Calculated properties

r²SCAN predicts that Ta-for-Si substitution at the (113) twin boundary of C54-TiSi$_2$ (1.4 solute atoms per nm², axes named a < b < c) has a shortest tantalum-silicon distance of 2.65 Å, a shortest tantalum-titanium distance of 2.79 Å, a Q$_{Bader}$ of solute Ta of 0.68 e and a grain boundary expansion relative to the clean boundary, measured along the boundary normal of 0.07 Å.